Task: estimate the r2SCAN result for Hf2Rh5As (Pbam).
Answer: Rh–As nearest-neighbor distance 2.54 Å and Hf–Rh nearest-neighbor distance 2.70 Å

Q: What does r2SCAN give for Co2RhIr2 (P-3m1, no. 164)?
A: The minimum Co–Co interatomic distance is 2.43 Å, the Co–Ir nearest-neighbor distance is 2.59 Å and the minimum Rh–Rh interatomic distance is 2.66 Å.

Q: What does r2SCAN give for Tb2Rh3Ge5 (Ibam, no. 72)?
A: The Rh–Ge nearest-neighbor distance is 2.37 Å and the Tb–Ge nearest-neighbor distance is 2.96 Å.

Task: estimate the r2SCAN result for Ni5Ru (Cmmm, no. 65).
Answer: minimum Ni–Ni interatomic distance 2.47 Å and Ni–Ru nearest-neighbor distance 2.51 Å

Task: estimate the r2SCAN result for BaCa3Au4 (P4/mmm).
Answer: Ca–Au nearest-neighbor distance 3.11 Å and Ba–Au nearest-neighbor distance 3.34 Å

Task: estimate the r2SCAN+rVV10 result for C17H17N3O2 (P-1, no. 2).
Answer: C–H nearest-neighbor distance 1.08 Å, O–N nearest-neighbor distance 1.22 Å, C–N nearest-neighbor distance 1.30 Å and minimum C–C interatomic distance 1.36 Å

Q: What does r2SCAN+rVV10 give for Rb2TcBr4Cl2 (I4/mmm, no. 139)?
A: The Tc–Cl nearest-neighbor distance is 2.36 Å, the Tc–Br nearest-neighbor distance is 2.52 Å and the Rb–Br nearest-neighbor distance is 3.61 Å.

Q: What does r2SCAN give for Hf7P4 (C2/m, no. 12)?
A: The Hf–P nearest-neighbor distance is 2.56 Å.

Q: What does r2SCAN give for AgTiMoO6 (P1, no. 1)?
A: The Mo–O nearest-neighbor distance is 1.77 Å, the Ti–O nearest-neighbor distance is 1.83 Å and the Ag–O nearest-neighbor distance is 2.14 Å.

Q: What does r2SCAN+rVV10 give for Ca3Mg2Cu2Sb4 (P-3m1)?
A: The Cu–Sb nearest-neighbor distance is 2.60 Å, the Mg–Sb nearest-neighbor distance is 2.78 Å and the Ca–Sb nearest-neighbor distance is 3.21 Å.

Q: What does r2SCAN give for Ca2NbPt3Ge4 (P-4m2, no. 115)?
A: The Pt–Ge nearest-neighbor distance is 2.51 Å, the Nb–Ge nearest-neighbor distance is 2.62 Å and the Ca–Ge nearest-neighbor distance is 3.20 Å.

Q: What does r2SCAN give for SrMg8Pd4 (I4/mmm, no. 139)?
A: The Mg–Pd nearest-neighbor distance is 2.77 Å and the Sr–Mg nearest-neighbor distance is 3.21 Å.

Task: estimate the r2SCAN result for Hf2Sn (Pnma, no. 62).
Answer: Hf–Sn nearest-neighbor distance 2.98 Å

Task: estimate the r2SCAN result for Ti3MnIr2 (P4/mmm, no. 123).
Answer: Ti–Mn nearest-neighbor distance 2.57 Å and Ti–Ir nearest-neighbor distance 2.66 Å

Task: estimate the r2SCAN result for Fe2Ni (Immm, no. 71).
Answer: Fe–Ni nearest-neighbor distance 2.47 Å

Q: What does r2SCAN+rVV10 give for La4PtAsTe2 (P2/m, no. 10)?
A: The La–Pt nearest-neighbor distance is 2.95 Å, the La–As nearest-neighbor distance is 3.03 Å and the La–Te nearest-neighbor distance is 3.25 Å.

Q: What does r2SCAN give for MgPdIr2O6 (Cmmm)?
A: The Pd–O nearest-neighbor distance is 1.96 Å, the Ir–O nearest-neighbor distance is 2.00 Å and the Mg–O nearest-neighbor distance is 2.19 Å.

Task: estimate the r2SCAN+rVV10 result for Na3Pb2PaTe6 (C2/m, no. 12).
Answer: Pa–Te nearest-neighbor distance 3.02 Å, Na–Te nearest-neighbor distance 3.18 Å and Pb–Te nearest-neighbor distance 3.21 Å

Task: estimate the r2SCAN result for Zr6IrIn (R-3).
Answer: minimum Zr–Zr interatomic distance 2.73 Å, Zr–Ir nearest-neighbor distance 2.78 Å and Zr–In nearest-neighbor distance 3.14 Å

Q: What does r2SCAN+U give for RbCo(SeO4)2 (P-1, no. 2)?
A: The Se–O nearest-neighbor distance is 1.62 Å, the Co–O nearest-neighbor distance is 1.96 Å and the Rb–O nearest-neighbor distance is 3.02 Å.

Q: What does r2SCAN give for Ba7Au5 (C2/m)?
A: The Ba–Au nearest-neighbor distance is 3.26 Å.

Task: estimate the r2SCAN result for Y3InB (Pm-3m, no. 221).
Answer: Y–B nearest-neighbor distance 2.52 Å and Y–In nearest-neighbor distance 3.57 Å

Q: What does r2SCAN give for K3BiOs2O9 (P-3m1, no. 164)?
A: The Os–O nearest-neighbor distance is 1.87 Å, the Bi–O nearest-neighbor distance is 2.29 Å and the K–O nearest-neighbor distance is 2.80 Å.

Task: estimate the r2SCAN+U result for montroseite VO(OH).
Answer: O–H nearest-neighbor distance 0.98 Å and V–O nearest-neighbor distance 1.91 Å